Relaxed structures from a DFT study of SiHCl3 adsorbed on Co/Si-terminated CoSi(100) precovered with 0.6 iPr-dad per nm²

They can include metastable forms and reference structures, such as a clean host or a free molecule. Learned potentials proposed many of the starting structures, and made any amorphous part.

A slab (C8Cl3Co64H17N2Si65), relaxed in rev-vdW-DF2 with the first 64 atoms held:
159
Lattice="12.4992 0 0 0 12.4992 0 0 0 27.5" pbc="T T F"
Co 0 2.219 6
Co 6.25 2.219 6
Co 3.125 5.344 6
Co 9.374 5.344 6
Co 0 8.469 6
Co 6.25 8.469 6
Co 3.125 11.594 6
Co 9.374 11.594 6
Si 0.983 0 6.055
Si 7.232 0 6.055
Si 4.107 3.125 6.055
Si 10.357 3.125 6.055
Si 0.983 6.25 6.055
Si 7.232 6.25 6.055
Si 4.107 9.374 6.055
Si 10.357 9.374 6.055
Si 4.687 0.58 6.874
Si 10.937 0.58 6.874
Co 2.468 1.562 6.929
Co 8.718 1.562 6.929
Si 1.562 3.704 6.874
Si 7.812 3.704 6.874
Co 5.593 4.687 6.929
Co 11.842 4.687 6.929
Si 4.687 6.829 6.874
Si 10.937 6.829 6.874
Co 2.468 7.812 6.929
Co 8.718 7.812 6.929
Si 1.562 9.954 6.874
Si 7.812 9.954 6.874
Co 5.593 10.937 6.929
Co 11.842 10.937 6.929
Co 4.687 2.468 8.21
Co 10.937 2.468 8.21
Co 1.562 5.593 8.21
Co 7.812 5.593 8.21
Co 4.687 8.718 8.21
Co 10.937 8.718 8.21
Co 1.562 11.842 8.21
Co 7.812 11.842 8.21
Si 0.58 1.562 8.264
Si 6.829 1.562 8.264
Si 3.704 4.687 8.264
Si 9.954 4.687 8.264
Si 0.58 7.812 8.264
Si 6.829 7.812 8.264
Si 3.704 10.937 8.264
Si 9.954 10.937 8.264
Co 5.344 0 9.138
Co 11.594 0 9.138
Si 3.125 0.983 9.084
Si 9.374 0.983 9.084
Co 2.219 3.125 9.138
Co 8.469 3.125 9.138
Si 0 4.107 9.084
Si 6.25 4.107 9.084
Co 5.344 6.25 9.138
Co 11.594 6.25 9.138
Si 3.125 7.232 9.084
Si 9.374 7.232 9.084
Co 2.219 9.374 9.138
Co 8.469 9.374 9.138
Si 0 10.357 9.084
Si 6.25 10.357 9.084
Co 0.018 2.229 10.419
Co 6.25 2.209 10.418
Co 9.385 5.328 10.43
Co 3.153 5.36 10.421
Co 0.005 8.455 10.412
Co 6.273 8.477 10.438
Co 3.132 11.575 10.421
Co 9.373 11.594 10.441
Si 0.987 0.004 10.48
Si 4.104 3.134 10.477
Si 10.357 3.132 10.498
Si 0.994 6.245 10.476
Si 7.236 6.239 10.496
Si 4.125 9.381 10.502
Si 10.35 9.369 10.476
Si 7.229 12.484 10.52
Si 4.668 0.568 11.302
Si 10.966 0.585 11.268
Co 2.473 1.538 11.301
Si 1.573 3.696 11.299
Si 7.823 3.683 11.323
Co 5.614 4.661 11.307
Co 11.849 4.689 11.347
Si 4.718 6.826 11.305
Si 10.934 6.806 11.317
Co 8.736 7.773 11.304
Si 1.562 9.94 11.291
Si 7.834 9.956 11.31
Co 11.848 10.917 11.267
Co 8.739 1.525 11.367
Co 2.481 7.824 11.35
Co 5.622 10.93 11.392
Co 4.687 2.499 12.587
Co 10.992 2.496 12.605
Co 1.632 5.605 12.578
Co 7.864 5.59 12.626
Co 4.727 8.734 12.637
Co 10.974 8.744 12.583
Co 1.588 11.819 12.588
Si 6.763 1.591 12.684
Si 0.572 7.761 12.701
Si 3.674 10.88 12.785
Si 10.009 10.932 12.838
Co 7.847 11.876 12.761
Si 0.632 1.556 12.864
Si 9.972 4.634 12.878
Si 3.746 4.672 12.851
Si 6.879 7.782 12.887
Co 2.212 3.092 13.414
Co 5.352 6.199 13.419
Co 8.498 9.314 13.391
Si 0.02 10.32 13.41
Co 11.641 12.451 13.369
Si 9.605 0.927 13.477
Si 3.17 0.958 13.468
Co 8.356 3.027 13.52
Si 0.108 4.066 13.47
Si 6.301 4.076 13.493
Co 11.622 6.196 13.519
Si 3.244 7.139 13.464
Si 9.468 7.184 13.454
Si 6.367 10.209 13.526
Co 5.274 12.475 13.499
Co 2.155 9.214 13.617
C 7.833 12.442 14.766
N 8.584 1.196 14.923
H 2.547 9.865 14.928
N 5.767 11.202 14.993
C 6.404 12.432 15.159
H 8.372 11.626 15.286
Si 1.39 8.518 15.547
H 4.432 9.76 15.643
Cl 12.366 6.842 15.664
H 10.473 3.08 15.828
H 6.066 0.556 15.997
H 8.784 3.658 15.954
H 3.277 11.973 15.965
C 4.968 10.604 16.104
H 11.009 0.624 16.184
C 9.033 1.522 16.311
C 9.528 2.961 16.38
H 6.66 9.346 16.661
Cl 0.262 9.914 16.665
C 3.955 11.555 16.724
C 10.104 0.549 16.813
H 9.767 12.002 16.801
H 8.132 1.429 16.946
Cl 2.723 7.746 16.976
C 5.951 10.044 17.133
H 4.439 12.386 17.26
H 9.704 3.252 17.426
H 3.345 11 17.452
H 6.524 10.855 17.612
H 10.386 0.799 17.846
H 5.401 9.499 17.912

A slab (C8Cl3Co64H17N2Si65), relaxed in rev-vdW-DF2 with the first 64 atoms held:
159
Lattice="12.4992 0 0 0 12.4992 0 0 0 27.5" pbc="T T F"
Co 0 2.219 6
Co 6.25 2.219 6
Co 3.125 5.344 6
Co 9.374 5.344 6
Co 0 8.469 6
Co 6.25 8.469 6
Co 3.125 11.594 6
Co 9.374 11.594 6
Si 0.983 0 6.055
Si 7.232 0 6.055
Si 4.107 3.125 6.055
Si 10.357 3.125 6.055
Si 0.983 6.25 6.055
Si 7.232 6.25 6.055
Si 4.107 9.374 6.055
Si 10.357 9.374 6.055
Si 4.687 0.58 6.874
Si 10.937 0.58 6.874
Co 2.468 1.562 6.929
Co 8.718 1.562 6.929
Si 1.562 3.704 6.874
Si 7.812 3.704 6.874
Co 5.593 4.687 6.929
Co 11.842 4.687 6.929
Si 4.687 6.829 6.874
Si 10.937 6.829 6.874
Co 2.468 7.812 6.929
Co 8.718 7.812 6.929
Si 1.562 9.954 6.874
Si 7.812 9.954 6.874
Co 5.593 10.937 6.929
Co 11.842 10.937 6.929
Co 4.687 2.468 8.21
Co 10.937 2.468 8.21
Co 1.562 5.593 8.21
Co 7.812 5.593 8.21
Co 4.687 8.718 8.21
Co 10.937 8.718 8.21
Co 1.562 11.842 8.21
Co 7.812 11.842 8.21
Si 0.58 1.562 8.264
Si 6.829 1.562 8.264
Si 3.704 4.687 8.264
Si 9.954 4.687 8.264
Si 0.58 7.812 8.264
Si 6.829 7.812 8.264
Si 3.704 10.937 8.264
Si 9.954 10.937 8.264
Co 5.344 0 9.138
Co 11.594 0 9.138
Si 3.125 0.983 9.084
Si 9.374 0.983 9.084
Co 2.219 3.125 9.138
Co 8.469 3.125 9.138
Si 0 4.107 9.084
Si 6.25 4.107 9.084
Co 5.344 6.25 9.138
Co 11.594 6.25 9.138
Si 3.125 7.232 9.084
Si 9.374 7.232 9.084
Co 2.219 9.374 9.138
Co 8.469 9.374 9.138
Si 0 10.357 9.084
Si 6.25 10.357 9.084
Co 0.013 2.218 10.416
Co 6.252 2.215 10.413
Co 9.38 5.326 10.428
Co 3.135 5.35 10.426
Co 0.011 8.461 10.425
Co 6.274 8.485 10.439
Co 3.132 11.582 10.417
Co 9.378 11.591 10.445
Si 0.984 -0.001 10.485
Si 4.102 3.142 10.476
Si 10.353 3.117 10.49
Si 7.232 6.244 10.492
Si 0.981 6.253 10.495
Si 4.121 9.377 10.493
Si 10.357 9.365 10.499
Si 7.238 12.486 10.518
Si 4.674 0.586 11.287
Si 10.969 0.568 11.28
Co 2.475 1.548 11.293
Si 1.562 3.705 11.298
Si 7.817 3.686 11.32
Co 5.604 4.671 11.309
Co 11.854 4.658 11.311
Si 4.697 6.826 11.309
Si 10.938 6.809 11.3
Co 2.489 7.791 11.315
Co 8.738 7.773 11.303
Si 1.564 9.938 11.297
Si 7.844 9.96 11.31
Co 11.866 10.899 11.302
Co 8.745 1.521 11.372
Co 5.631 10.936 11.377
Co 4.692 2.516 12.586
Co 10.983 2.489 12.603
Co 1.606 5.62 12.613
Co 7.843 5.593 12.618
Co 4.741 8.745 12.618
Co 10.992 8.72 12.616
Co 1.609 11.87 12.598
Si 6.771 1.605 12.67
Si 3.702 10.93 12.737
Si 0.619 1.566 12.835
Si 9.946 4.622 12.826
Co 7.848 11.879 12.765
Si 3.732 4.69 12.853
Si 0.614 7.787 12.861
Si 6.878 7.779 12.866
Si 10.024 10.918 12.854
Co 2.206 3.096 13.407
Co 5.33 6.214 13.428
Co 11.569 6.178 13.403
Co 2.217 9.332 13.408
Co 8.495 9.312 13.386
Co 11.648 12.442 13.38
Si 9.61 0.923 13.512
Si 3.188 0.978 13.458
Co 8.353 3.032 13.516
Si 0.093 4.07 13.468
Si 6.29 4.091 13.5
Si 3.218 7.209 13.481
Si 9.464 7.172 13.464
Si 6.364 10.207 13.513
Si 0.109 10.31 13.475
Co 5.303 12.498 13.469
C 7.788 12.436 14.767
N 8.529 1.195 14.926
N 5.711 11.2 14.967
C 6.362 12.418 15.168
H 8.336 11.617 15.275
H 4.007 10.085 15.377
H 8.924 3.701 15.783
H 10.533 2.922 15.858
H 6.012 0.544 15.998
C 4.759 10.642 15.969
H 5.973 8.848 16.227
H 3.589 12.471 16.156
C 8.873 1.591 16.321
C 9.539 2.96 16.328
H 10.69 0.413 16.452
Cl 1.062 1.901 16.629
C 5.521 9.643 16.84
C 4.04 11.697 16.795
H 7.909 1.669 16.86
C 9.753 0.55 17.016
H 9.263 12.069 17.106
H 9.656 3.32 17.362
H 6.322 10.149 17.403
H 3.232 11.211 17.358
H 4.709 12.18 17.525
H 4.834 9.173 17.56
H 9.999 0.89 18.033
Cl 0.441 11.604 18.357
Si 0.848 1.107 18.5
H 12.24 1.778 19.21
Cl 2.579 1.372 19.562

A slab (C8Cl3Co64H17N2Si65), relaxed in rev-vdW-DF2 with the first 64 atoms held:
159
Lattice="12.4992 0 0 0 12.4992 0 0 0 30" pbc="T T F"
Co 0 2.219 6
Co 6.25 2.219 6
Co 3.125 5.344 6
Co 9.374 5.344 6
Co 0 8.469 6
Co 6.25 8.469 6
Co 3.125 11.594 6
Co 9.374 11.594 6
Si 0.983 0 6.055
Si 7.232 0 6.055
Si 4.107 3.125 6.055
Si 10.357 3.125 6.055
Si 0.983 6.25 6.055
Si 7.232 6.25 6.055
Si 4.107 9.374 6.055
Si 10.357 9.374 6.055
Si 4.687 0.58 6.874
Si 10.937 0.58 6.874
Co 2.468 1.562 6.929
Co 8.718 1.562 6.929
Si 1.562 3.704 6.874
Si 7.812 3.704 6.874
Co 5.593 4.687 6.929
Co 11.842 4.687 6.929
Si 4.687 6.829 6.874
Si 10.937 6.829 6.874
Co 2.468 7.812 6.929
Co 8.718 7.812 6.929
Si 1.562 9.954 6.874
Si 7.812 9.954 6.874
Co 5.593 10.937 6.929
Co 11.842 10.937 6.929
Co 4.687 2.468 8.21
Co 10.937 2.468 8.21
Co 1.562 5.593 8.21
Co 7.812 5.593 8.21
Co 4.687 8.718 8.21
Co 10.937 8.718 8.21
Co 1.562 11.842 8.21
Co 7.812 11.842 8.21
Si 0.58 1.562 8.264
Si 6.829 1.562 8.264
Si 3.704 4.687 8.264
Si 9.954 4.687 8.264
Si 0.58 7.812 8.264
Si 6.829 7.812 8.264
Si 3.704 10.937 8.264
Si 9.954 10.937 8.264
Co 5.344 0 9.139
Co 11.594 0 9.139
Si 3.125 0.983 9.084
Si 9.374 0.983 9.084
Co 2.219 3.125 9.139
Co 8.469 3.125 9.139
Si 0 4.107 9.084
Si 6.25 4.107 9.084
Co 5.344 6.25 9.139
Co 11.594 6.25 9.139
Si 3.125 7.232 9.084
Si 9.374 7.232 9.084
Co 2.219 9.374 9.139
Co 8.469 9.374 9.139
Si 0 10.357 9.084
Si 6.25 10.357 9.084
Co 0.012 2.219 10.416
Co 6.252 2.215 10.414
Co 3.135 5.35 10.426
Co 9.381 5.326 10.43
Co 0.011 8.461 10.425
Co 6.274 8.485 10.44
Co 3.132 11.583 10.418
Co 9.377 11.59 10.445
Si 0.985 0.001 10.485
Si 4.102 3.141 10.476
Si 10.353 3.118 10.49
Si 7.232 6.244 10.492
Si 0.981 6.252 10.495
Si 4.12 9.378 10.493
Si 10.357 9.365 10.498
Si 7.236 12.486 10.519
Si 4.674 0.587 11.289
Si 10.969 0.57 11.277
Co 2.474 1.549 11.294
Si 1.562 3.704 11.299
Si 7.817 3.686 11.321
Co 5.605 4.671 11.308
Co 11.853 4.658 11.313
Si 4.696 6.826 11.309
Si 10.938 6.809 11.301
Co 2.489 7.791 11.313
Co 8.738 7.773 11.303
Si 1.565 9.939 11.295
Si 7.843 9.959 11.311
Co 11.866 10.899 11.3
Co 8.743 1.52 11.371
Co 5.63 10.937 11.377
Co 4.692 2.517 12.585
Co 10.984 2.488 12.604
Co 1.605 5.62 12.612
Co 7.843 5.597 12.618
Co 4.739 8.745 12.619
Co 10.991 8.721 12.615
Co 1.609 11.87 12.598
Si 6.772 1.605 12.675
Si 3.702 10.933 12.739
Si 0.621 1.566 12.845
Si 9.947 4.623 12.83
Si 3.731 4.69 12.849
Si 10.021 10.916 12.848
Co 7.845 11.874 12.768
Si 0.613 7.787 12.86
Si 6.876 7.779 12.865
Co 2.205 3.098 13.41
Co 5.329 6.212 13.427
Co 11.569 6.18 13.404
Co 2.217 9.332 13.405
Co 8.492 9.312 13.388
Co 11.646 12.44 13.374
Co 5.304 0.002 13.473
Si 9.604 0.918 13.5
Si 3.187 0.982 13.462
Co 8.358 3.034 13.512
Si 0.093 4.07 13.472
Si 6.292 4.089 13.497
Si 3.217 7.208 13.48
Si 9.463 7.172 13.464
Si 6.358 10.207 13.518
Si 0.108 10.307 13.469
C 7.8 12.418 14.777
N 8.555 1.168 14.936
N 5.704 11.207 14.97
C 6.37 12.416 15.172
H 8.336 11.593 15.288
H 4.016 10.071 15.386
H 10.454 3.038 15.844
H 8.773 3.65 15.886
H 6.026 0.546 16.002
C 4.747 10.659 15.974
H 3.541 12.469 16.092
H 10.911 0.562 16.267
C 8.964 1.525 16.324
H 5.956 8.872 16.298
C 9.488 2.955 16.365
C 3.993 11.722 16.761
C 9.999 0.546 16.888
H 8.042 1.471 16.934
C 5.523 9.7 16.879
H 9.625 12.012 16.92
H 3.18 11.236 17.32
H 9.629 3.28 17.407
H 6.343 10.232 17.388
H 4.636 12.236 17.49
H 4.853 9.275 17.642
H 10.275 0.838 17.912
Cl 7.031 12.428 19.592
H 6.787 9.635 20.3
Cl 4.24 10.951 20.683
Si 6.28 10.933 20.781
Cl 6.88 11.241 22.709

A slab (C8Cl3Co64H17N2Si65), relaxed in rev-vdW-DF2 with the first 64 atoms held:
159
Lattice="12.4992 0 0 0 12.4992 0 0 0 30" pbc="T T F"
Co 0 2.219 6
Co 6.25 2.219 6
Co 3.125 5.344 6
Co 9.374 5.344 6
Co 0 8.469 6
Co 6.25 8.469 6
Co 3.125 11.594 6
Co 9.374 11.594 6
Si 0.983 0 6.055
Si 7.232 0 6.055
Si 4.107 3.125 6.055
Si 10.357 3.125 6.055
Si 0.983 6.25 6.055
Si 7.232 6.25 6.055
Si 4.107 9.374 6.055
Si 10.357 9.374 6.055
Si 4.687 0.58 6.874
Si 10.937 0.58 6.874
Co 2.468 1.562 6.929
Co 8.718 1.562 6.929
Si 1.562 3.704 6.874
Si 7.812 3.704 6.874
Co 5.593 4.687 6.929
Co 11.842 4.687 6.929
Si 4.687 6.829 6.874
Si 10.937 6.829 6.874
Co 2.468 7.812 6.929
Co 8.718 7.812 6.929
Si 1.562 9.954 6.874
Si 7.812 9.954 6.874
Co 5.593 10.937 6.929
Co 11.842 10.937 6.929
Co 4.687 2.468 8.21
Co 10.937 2.468 8.21
Co 1.562 5.593 8.21
Co 7.812 5.593 8.21
Co 4.687 8.718 8.21
Co 10.937 8.718 8.21
Co 1.562 11.842 8.21
Co 7.812 11.842 8.21
Si 0.58 1.562 8.264
Si 6.829 1.562 8.264
Si 3.704 4.687 8.264
Si 9.954 4.687 8.264
Si 0.58 7.812 8.264
Si 6.829 7.812 8.264
Si 3.704 10.937 8.264
Si 9.954 10.937 8.264
Co 5.344 0 9.139
Co 11.594 0 9.139
Si 3.125 0.983 9.084
Si 9.374 0.983 9.084
Co 2.219 3.125 9.139
Co 8.469 3.125 9.139
Si 0 4.107 9.084
Si 6.25 4.107 9.084
Co 5.344 6.25 9.139
Co 11.594 6.25 9.139
Si 3.125 7.232 9.084
Si 9.374 7.232 9.084
Co 2.219 9.374 9.139
Co 8.469 9.374 9.139
Si 0 10.357 9.084
Si 6.25 10.357 9.084
Co 0.002 2.215 10.413
Co 6.262 2.219 10.416
Co 3.131 5.326 10.429
Co 9.385 5.35 10.426
Co 0.024 8.485 10.44
Co 6.26 8.461 10.425
Co 3.127 11.59 10.445
Co 9.382 11.582 10.418
Si 7.234 0 10.485
Si 4.104 3.117 10.491
Si 10.351 3.141 10.476
Si 0.982 6.244 10.492
Si 7.23 6.252 10.495
Si 4.107 9.365 10.498
Si 10.37 9.377 10.494
Si 0.987 12.485 10.519
Si 4.72 0.569 11.278
Si 10.924 0.586 11.289
Co 8.724 1.549 11.294
Si 1.568 3.686 11.321
Si 7.811 3.704 11.3
Co 5.604 4.657 11.313
Co 11.854 4.671 11.308
Si 4.688 6.808 11.301
Si 10.946 6.826 11.309
Co 2.488 7.773 11.303
Co 8.739 7.79 11.314
Si 7.814 9.938 11.296
Si 1.594 9.959 11.312
Co 5.616 10.899 11.302
Co 2.493 1.52 11.372
Co 11.88 10.936 11.379
Co 4.734 2.487 12.603
Co 10.941 2.516 12.585
Co 1.593 5.596 12.618
Co 7.855 5.62 12.613
Co 4.742 8.72 12.616
Co 10.989 8.745 12.62
Co 7.859 11.87 12.599
Si 0.522 1.606 12.673
Si 9.952 10.933 12.737
Si 6.87 1.565 12.846
Si 3.697 4.622 12.83
Si 9.98 4.69 12.849
Co 1.594 11.874 12.769
Si 0.627 7.779 12.865
Si 6.864 7.787 12.86
Si 3.771 10.915 12.851
Co 8.455 3.097 13.411
Co 5.319 6.179 13.404
Co 11.579 6.213 13.427
Co 2.243 9.311 13.389
Co 8.466 9.332 13.406
Co 5.398 12.44 13.376
Co 11.556 0.001 13.471
Si 3.354 0.917 13.502
Si 9.438 0.982 13.46
Co 2.107 3.033 13.513
Si 0.043 4.09 13.497
Si 6.343 4.07 13.472
Si 3.214 7.172 13.464
Si 9.467 7.209 13.48
Si 0.108 10.208 13.52
Si 6.358 10.308 13.471
C 1.547 12.423 14.779
N 2.302 1.172 14.936
N 11.954 11.209 14.973
C 0.116 12.421 15.173
H 2.083 11.597 15.288
H 10.26 10.079 15.373
H 4.244 2.997 15.836
H 2.584 3.66 15.859
H 12.269 0.553 16
C 10.989 10.661 15.97
H 9.799 12.485 16.089
H 4.625 0.517 16.311
C 2.707 1.536 16.324
H 12.236 8.902 16.294
C 3.273 2.95 16.352
C 10.23 11.722 16.754
C 3.704 0.536 16.918
H 1.777 1.519 16.925
C 11.744 9.693 16.881
H 3.301 12.012 16.958
H 9.401 11.239 17.291
H 3.418 3.284 17.39
H 0.014 10.226 17.464
H 10.866 12.22 17.503
H 11.044 9.217 17.583
H 3.971 0.833 17.943
Cl 6.662 11.469 18.946
Cl 9.282 9.95 20.346
Si 7.411 10.708 20.69
Cl 6.19 9.217 21.369
H 7.499 11.777 21.704
